First-principles data

crystal  space group  theory  remark  energy of mixing from LaPdGa2Ge and LaPdAl2Ge in the Imm2 structure [meV/atom]
LaPdAlGaGe  C2  mBEEF  doubtful: it includes the strain energy of another functional's geometry  23.08